First-principles data

hybrid DFT (HSE06) run on PdAu2InBi (P3m1) finished: cell volume per atom = 24.6 Å^3/atom
PET-MAD-S 1.6 (machine-learned potential) run on monoclinic aluminum orthoniobate finished: cell volume per atom = 11.8 Å^3/atom
DFT (r2SCAN) run on triclinic Ni4Co2Fe6Mn3 (P-1) (remark: doubtful) finished: cell volume per atom = 11.9 Å^3/atom
HSE06+D3 run on monoclinic C10H8As3O6V (C2) (remark: doubtful: it relaxed to a cell whose proportions differ from the given one's by over 8%) finished: cell volume per atom = 13.4 Å^3/atom